Computed values

[DFT-LDA] InGa2TeSe2, two-dimensional crystal: electron effective mass = 0.15 mₑ